{"formula": "C6H6 adsorbed on Rh(111) precovered with 7.9 CO per nm²", "case": "1.01 nm² cell", "xc": "rev-vdW-DF2", "remark": "this method missed its lab check on clean surfaces", "adsorption energy E_ads (negative = bound) [eV]": -1.80}
{"formula": "ordered Hf0.5Zr0.5O2", "sg": "Pc", "case": "point defect Si_Hf, ordered alloy, ground-state structure in each charge state", "xc": "HSE06 hybrid DFT", "remark": "the supercell may bias an open shell's anisotropy; not checked against measurements", "thermodynamic transition level ε(+1/0) relative to the valence band maximum at a hydrostatic volumetric strain of -1.5% [eV]": 1.054, "thermodynamic transition level ε(+1/0) relative to the valence band maximum at a hydrostatic volumetric strain of +1.5% [eV]": 1.035, "(+1/0) charge transition level above the VBM at -2% biaxial strain in the (001) plane [eV]": 1.100, "(+1/0) charge transition level above the VBM at +2% biaxial strain in the (001) plane [eV]": 0.988, "thermodynamic transition level ε(+1/0) relative to the valence band maximum, uniaxial stress along [100] giving -1% strain [eV]": 1.048, "thermodynamic transition level ε(+1/0) relative to the valence band maximum, uniaxial stress along [100] giving +1% strain [eV]": 1.034}
{"formula": "the gas-phase reaction CH3NCO → CH3N + CO", "xc": "CCSD(T)//PBE0-D3(BJ)", "remark": "not checked against measurements", "reaction enthalpy at 298 K [kJ/mol]": 300.1}
{"formula": "F_O defect in a-In-Ga-Zn-O with a cation ratio of In:Ga:Zn = 2:1:2", "case": "averaged across sites", "xc": "HSE06 hybrid DFT", "remark": "a learned potential made the glass; not checked against measurements; some sites trap no further electrons; some of its traps are shallow in r2SCAN, and may ionise in a larger cell", "transition level (+1/-1) below E_c [eV]": -0.93}
{"formula": "a-Si3N4 with 4.3 NH2/nm² and 4.3 NH/nm²", "case": "reaction N-H* + RuCpEt(CO)2 → N-RuEt(CO)2* + CpH (RuCpEt(CO)2 = dicarbonyl(cyclopentadienyl)(ethyl)ruthenium), 1.16 nm² surface unit cell, gas-phase pressure of 10 Pa", "xc": "transition-state theory on HSE06-D3(BJ)//r²SCAN+rVV10", "remark": "r2SCAN+rVV10 missed its lab check on sticking probabilities; a higher saddle may lie on the way; its edge-sharing tetrahedra may be unusually reactive; one patch of a glass that a learned potential made; the slab has a lower form", "Arrhenius activation energy E_a with the adsorbed state as initial state, T = 250 °C [eV]": 1.58, "log10 of the rate constant from the adsorbed state in s⁻¹ at 250 °C": -3.2, "log10 of the reverse rate constant in s⁻¹ at 250 °C": 8.3, "log10 of the fraction of impinging molecules that react at 250 °C": -13.2}
{"formula": "amorphous In-Ga-Zn oxide (In:Ga:Zn = 1:1:4)", "case": "O atom (bonded to 1 Ga and 2 Zn; 3.50 Å from the defect) at an O vacancy (charge +2; the missing O was bonded to 1 In and 3 Zn; nearest metals Zn at 1.9 Å, Zn at 2.1 Å, In at 2.2 Å, Zn at 2.5 Å and Zn at 3.6 Å)", "xc": "r2SCAN meta-GGA", "remark": "not checked against measurements; a learned potential made the glass; without the cell's charged background, about 0.2 eV higher per unit of positive charge; with the core hole its sign may differ", "initial-state ΔBE(O 1s) vs. the O mean in the defect-free film [eV]": -0.36, "initial-state contribution to the O 1s binding energy shift, referenced to the same atom with no defect present [eV]": 0.17}
{"formula": "TiO2 in the rutile structure with Al on 2 of the Ti sites and 1 O site left vacant in 16 formula units", "case": "lowest-energy arrangement considered, (101) film with in-plane lattice parameters fixed to those of SnO2, SG P1", "xc": "r²SCAN+rVV10", "remark": "not checked against measurements; the rutile cell can't hold a distortion that may lower it; for one orientation of the dopants", "ΔE_strain relative to the unstrained structure [meV per formula unit]": 124.0, "⟨σ_∥⟩ (tension positive) [GPa]": 11.8, "strain applied to the film plane via the basal-plane lattice parameter (tension positive) [%]": 3.92, "film in-plane strain set through cell parameter c (positive in tension) [%]": 8.85}
{"formula": "antipolar orthorhombic (Pbca) HfO2 with Mg on 3.12% of the cation sites and compensating vacancies on 1.56% of the O sites", "case": "clamped to the polar phase's (111) plane at +2% biaxial strain, in its own lowest orientation, one quasi-random Hf31MgO63 cell", "xc": "r²SCAN+rVV10", "mean atomic charge of Mg from Bader analysis [e]": 1.77, "mean atomic charge of Hf from Bader analysis [e]": 2.73, "mean atomic charge of O from Bader analysis [e]": -1.37}